Simulation summary

A neutral nitrogen interstitial in IrCo2Al4 (R-3m) (28-atom cell, from the pure elements) was studied in PBEsol, where its formation energy equals 0.49 eV.
Within HSE06+D3(BJ), ordered Cd0.5Hg0.5O (Pmmn) is found to have a calculated band gap of 0.00 eV.
The (001) face of LaPtGe2 (Cmcm) (6.6 Å film) was studied in r²SCAN, where its density of states within about 0.2 eV of the Fermi level equals 0.740 states/eV per atom.
The (100) face of GdScGe (I4/mmm) (8.4 Å film) was studied in r²SCAN (remark: doubtful: it includes the strain energy of another functional's geometry), where its surface energy equals 1.29 J/m2.
Within PBEsol, rhodium-site cobalt in Mn3Rh2Se8 (C2/m) (1 in 4) (remark: not the ground state) is found to have a substitution energy of 0.28 eV.
Within LDA, ordered Ta0.5Nb0.5Ni (Imma) is found to have a calculated band gap of 0.00 eV.
Within r²SCAN, Ga5Al3Se5S3 (P3m1) is found to have a calculated widest gap near the Fermi level of 1.363 eV and a calculated gap between filled and empty levels of 1.363 eV.
Strontium-site hafnium in strontium dialuminate (C2/c) (1 in 4) was studied in AM05 (remark: doubtful: the moment doesn't fit the electron count, so bands are partly filled on this k-mesh), where its net spin moment of the cell equals 0.889 μB and its largest spin moment on one atom equals 0.604 μB.
W3Se5Te (Cm) was studied in r2SCAN+D3(BJ), where its formation energy equals -0.51 eV/atom.
Within PBEsol, Zr3NbFe4P4 (Pm) is found to have a volume of 13.3 Å³/atom.
Within optPBE-vdW, RuPd3SiGe3 (Pm) is found to have a volume of 16.0 Å³/atom.
Within HSE06, Ba3CaTeSe3 (Amm2) (remark: doubtful) is found to have a mean electron effective mass of 0.40 m_e.
Potassium-site radium in potassium tritelluride (Pnma) (1 in 16) was studied in rev-vdW-DF2 (remark: doubtful: it includes the strain energy of another functional's geometry), where its substitution energy equals -1.16 eV.
The (10-10) face of RhPdAs (P-62m) (16.7 Å film) was studied in r²SCAN, where its work function equals 4.64 eV.
Aluminum-site gallium (next to 12 Ti) in Ti8Al3 (C2/m) (1 in 9) was studied in r2SCAN+D3(BJ)-ATM, where its substitution energy equals -0.31 eV.
Lanthanum-site zirconium in LaAg4Zn (F-43m) (1 in 4) was studied in LDA, where its density of states within about 0.4 eV of the Fermi level equals 0.469 states/eV per atom.